r2SCAN, without spin-orbit coupling, over all directions predicts that ordered In₀.₈Ga₀.₂N [P2₁, no. 4] has a m_e* of 0.05 m₀.